First-principles data

compound  symmetry  theory  remark  energy of mixing from Pb and Ag in the Im-3m structure [meV/atom]
Pb3Ag  Fm-3m  rSCAN  doubtful: the cell and its end members may not have kept one structure  129.8
PbAg3  Fm-3m  SevenNet-l3i5 (machine-learned potential)  doubtful: the cell and its end members may not have kept one structure  53.52